{"formula": "platinum disulfide (PtS₂)", "sg": "P3̄m1", "case": "2D sheet, number of layers: 4", "xc": "HSE06", "computed smallest direct gap [eV]": 1.626}
{"formula": "vanadium carbide (VC)", "sg": "Immm", "xc": "PBE", "lattice constant a [Å]": 2.942, "lattice constant b [Å]": 2.939, "lattice constant c [Å]": 4.156, "density [g/cm³]": 5.818, "mean distance to the nearest neighbour [Å]": 2.078, "mean distance from V to its 6 nearest neighbours [Å]": 2.079, "experimental value": "VC (Fm-3m): density 5.77 g/cm³ (specific gravity)"}
{"formula": "Rb2Hf2O5", "sg": "P4/mmm", "case": "Na substituting for Rb (20-fold site), 1 in 8", "xc": "PBE", "lattice constant a [Å]": 4.039, "lattice constant c [Å]": 9.169, "mean distance from the doped site to its 20 nearest neighbours [Å]": 3.192, "change in volume per atom [%]": -0.912}
{"formula": "ZnMgO₂", "sg": "P3m1", "case": "Cu replacing Mg (Cu_{Mg}) (site 1 of 3), substituted fraction x = 1/9", "xc": "PBE", "net spin moment of the cell [μB]": 1, "largest spin moment on one atom [μB]": 0.744}
{"formula": "AlGa₅P₃As₃", "sg": "Pm", "case": "neutral P vacancy (V_{P}) (site 1 of 3), pure-element reservoirs, 24-atom supercell", "xc": "r²SCAN", "remark": "doubtful: it includes the strain energy of another functional's geometry", "formation energy [eV]": 4.0}
{"formula": "YbSi(001) surface", "sg": "Cmcm", "case": "slab thickness = 9.6 Å", "xc": "r²SCAN", "surface energy [J/m²]": 1.0}
{"formula": "AlGa₂P₃(010) surface", "sg": "Imm2", "case": "slab thickness = 5.8 Å", "xc": "PET-OMat-S (machine-learned potential)", "surface energy [J/m²]": 0.8}
{"formula": "Zr₃Hf", "sg": "P6₃/mmc", "case": "Na replacing Zr (Na_{Zr}), 16.7% Na doping", "xc": "PBEsol", "lattice constant a [Å]": 6.395, "lattice constant c [Å]": 5.075, "mean distance from the doped site to its 12 nearest neighbours [Å]": 3.190, "change in volume per atom [%]": 0.935}